{"formula": "HZO", "sg": "#7", "case": "Mg_Hf–W_Hf, polar orthorhombic phase, Hf and Zr in alternate (001) planes, charge +1, spin 1/2, about C1 symmetry, nucleus: Zr with 7 O at 2.02 to 2.28 Å, 2.28 Å from the atom with the most spin", "xc": "hybrid DFT (HSE06)", "remark": "the isotropic part is numerically unsure by about 3 MHz; the isotropic part lacks core polarization", "principal ⁹¹Zr hyperfine value (smallest in size) [MHz]": 9.69, "principal ⁹¹Zr hyperfine value (middle in size) [MHz]": 10.5, "principal ⁹¹Zr hyperfine value (largest in size) [MHz]": 10.8}
{"formula": "monoclinic zirconia", "sg": "#14", "case": "Mn_Zr defect, charge +2, spin 1/2, about C1 symmetry, nucleus: Zr with 7 O at 2.03 to 2.33 Å, 3.94 Å from the atom with the most spin", "xc": "hybrid DFT (HSE06)", "remark": "hardly checked against measurements for such a metal; the ground state is unsure; may be spin-contaminated; the isotropic part is numerically unsure by about 3 MHz; the isotropic part lacks core polarization", "principal ⁹¹Zr hyperfine value (smallest in size) [MHz]": -17.0, "principal ⁹¹Zr hyperfine value (middle in size) [MHz]": -18.9, "principal ⁹¹Zr hyperfine value (largest in size) [MHz]": -21.1}
{"formula": "zirconium silicate", "sg": "#141", "case": "V_O–V_O, charge +1, spin 1/2, about C2v symmetry, nucleus: Zr with 7 O at 2.05 to 2.25 Å, 3.7 Å from the atom with the most spin, mean of 2 alike", "xc": "hybrid DFT (HSE06)", "remark": "hardly checked against measurements for such a metal; much of the isotropic part may be the PAW potential's error; the isotropic part is numerically unsure by about 3 MHz; the orbital term is left out, and may be large; the isotropic part lacks core polarization", "principal ⁹¹Zr hyperfine value (smallest in size) [MHz]": -7.14, "principal ⁹¹Zr hyperfine value (middle in size) [MHz]": -11.3, "principal ⁹¹Zr hyperfine value (largest in size) [MHz]": -25.3}